WCl6(ads) on clean Rh(111), molecular adsorption, coverage 1.01 nm⁻² / rev-vdW-DF2 (remark: at best metastable, as a reacted form is lower in r2SCAN+rVV10) / shortest bond from adsorbate W to surface Rh: 2.58 Å